First-principles data

PET-OMat-S (machine-learned potential) gives the point defect Se_S^0 (site 3 of 3) in HgZn4S3Se2 [#44] (30-site supercell, all Δμ = 0 relative to the elemental phases) an E_f of 0.11 eV.
r2SCAN+SOC gives As substituting for N (next to 2 Mg and 4 Zr) in MgZr3N4 [I4/mmm] (1 in 20) (remark: doubtful: it includes the strain energy of another functional's geometry) a substitution energy of 4.40 eV.
DFT-r2SCAN predicts that the point defect Be_Sn in Sr2PbO4-type dicadmium stannate (1 of 4 replaced) has an a of 5.637 Å, a lattice constant b of 9.673 Å, a unit-cell edge length c of 3.186 Å, an avg. dopant–NN distance (6 neighbors) of 2.101 Å and a change in average atomic volume of -2.268 %.
MACE-MPA-0 (machine-learned potential) gives Y3CuO(100) surface [#63] (5.3 Å slab) a surface formation energy of 0.96 J/m².
DFT-HSE06 gives Ru4FeIr4(100) surface [#139] (8.0 Å slab) (remark: doubtful) a work function Φ of 4.36 eV.
r2SCAN+D3(BJ) predicts that Nb8CuRh7 [#12] (far configuration) has an electronic density of states near the Fermi level (within about 0.4 eV) of 0.802 states/eV per atom and a pair interaction energy E_int (negative values indicate attraction) of 0.027 eV.
DFT-PBEsol predicts that Fe4NiAl5 [#123] has an electronic density of states near the Fermi level (within about 0.2 eV) of 0.939 states/eV per atom, a spin polarisation near the Fermi level of -62.11 %, a Hill-averaged shear modulus G_H of 108.1 GPa, a Hill Young's modulus E_H of 271.9 GPa, a C11 of 274.1 GPa and a C12 of 148.0 GPa.
DFT-PBEsol gives Zr3Ag5 [#123] (remark: without LO-TO splitting) a top zone-centre optical mode of 219 cm^-1.
DFT-r2SCAN predicts that the (11-20) surface of YTlSeTe [P-6m2] (6.3 Å film) has an ionization potential of 4.55 eV.
HSE12s gives W2IrPt(110) surface [#123] (9.6 Å slab) (remark: doubtful) an electronic density of states near the Fermi level (within about 0.2 eV) of 0.594 states/eV per atom.
DFT-PBEsol predicts that TaRh2Zn(100) surface [#139] (4.1 Å slab) has a work function Φ of 4.76 eV.
rVV10 predicts that a sheet of InSbSSe2 [P3m1] (2 layers) (remark: doubtful) has an E_vac − E_CBM of 4.71 eV.
DFT-r2SCAN predicts that D024 ZrPd3(0001) surface (6.9 Å slab) has a work function Φ of 4.73 eV.
DFT-PBEsol predicts that TaVGe [#189] has a mean atomic volume of 15.0 Å3/atom.
AM05 gives Pb2TeO5 [#12] a CBM effective mass of 0.59 mₑ.
DFT (LDA) predicts that Ta4W(100) surface [#87] (3.6 Å slab) has an electronic density of states near the Fermi level (within about 0.2 eV) of 1.253 states/eV per atom.
r2SCAN+rVV10 gives CaMnCl6 [#5] a calculated width of the largest electronic gap close to E_F of 1.462 eV and a calculated highest occupied to lowest unoccupied eigenvalue gap of 1.462 eV.
DFT-r2SCAN gives a neutral Te vacancy in a sheet of Cu2TeCl6 (36-atom cell) a calculated width of the largest electronic gap close to E_F of 1.438 eV and a calculated highest occupied to lowest unoccupied eigenvalue gap of 0.000 eV.
DFT-r2SCAN gives Hf3GaC [#63] an electronic density of states near the Fermi level (within about 0.4 eV) of 0.495 states/eV per atom.
SevenNet-l3i5 (machine-learned potential) predicts that a neutral Ge-on-Sc antisite (next to 1 As, 2 Ge and 3 Te) in Sc4GeAsTe2 [P2/m] (32-atom cell, from the pure elements) has an E_f of 2.19 eV.
DFT-r2SCAN gives the point defect v_F^0 in CrAlF6 [#163] (simulation box of 48 atoms) a net spin magnetic moment per cell of 19 μB and a max. atomic spin moment m_s of 3.194 μB.
DFT-r2SCAN predicts that CuBiS2(11-20) surface [#166] (6.3 Å slab) has a calculated band gap of 0.56 eV. Measurements on bulk CuBiS2 (Pnma) find a band gap of 1.65 eV.
DFT (LDA) gives RbLiPbCl6(11-20) surface [#149] (13.2 Å slab) (remark: doubtful: it includes the strain energy of another functional's geometry) a surface formation energy of 0.44 J/m².
MACE-MPA-0 (machine-learned potential) predicts that the point defect Ge_As (5-fold site) in Ca2Ni3As4 [#99] (1 of 16 replaced) has a substitution energy of 0.37 eV.